formula, case, functional, lowest ω_opt(Γ) (< 0 if imaginary) [cm-1]
gallium monotelluride (GaTe), sheet, PET-MAD-S 1.6+D3(BJ) (machine-learned potential), 45.32